Simulation summary

Mn$_{2}$NbZr(1 1 0) slab (#123), 4.3 Å thick layer by DFT-LDA => workfunction 3.73 eV
Mo$_{3}$TiS$_{6}$Se$_{2}$ (#25), neutral Se vacancy, 48 atoms per supercell, pure elements as reference by MACE-MPA-0 (machine-learned potential) (remark: doubtful: it includes the strain energy of another functional's geometry) => E$_{form}$ 2.26 eV
NiMoB$_{2}$(0 0 1) slab (#62), 13.4 Å thick layer by DFT-LDA (remark: doubtful: it includes the strain energy of another functional's geometry) => E$_{surf}$ 2.60 J m-2
AuAg$_{3}$S$_{2}$(0 1 0) slab (#72), 6.3 Å thick layer by HSE06 hybrid DFT => E$_{surf}$ 0.16 J m-2
Hg$_{2}$Cd$_{2}$S$_{2}$SeTe (#38) by r²SCAN+D3(BJ) (remark: doubtful: it includes the strain energy of another functional's geometry) => E$_{f}$ -0.44 eV atom⁻¹
GaIn$_{6}$Te$_{4}$Se$_{3}$ (#8), substitutional S on the Se site (site 3 of 3), 1-in-9 replacement by DFT (PBEsol) => energy of substitution 0.04 eV
Ga$_{3}$In$_{5}$Te$_{4}$Se$_{4}$ (#8) by HSE12s => computed VBM–CBM gap 0.89 eV
Ga$_{3}$In$_{2}$P$_{2}$Sb$_{3}$(0 1 0) slab (#8), 8.5 Å thick layer by DFT (PBEsol) => EA 4.00 eV